DFT results

According to r2SCAN meta-GGA, F interstitial at the B20-CoSi(001)/Ru(0001) CSL interface (most stable interstitial site, one solute atom per 0.96 nm², matched at 5:15 surface cells, rotated by 11.6°, Ru strained by 2.5% and -1.4%) (remark: not checked against measurements; an idealized interface, with no sites tried inside the Ru; r2SCAN probably overstates its magnetism; may not be fully relaxed; the host has moments that may be an artifact; the interface was relaxed in a higher electronic state) has a segregation energy from an interstitial site in bulk CoSi (negative if bound) of -2.83 eV.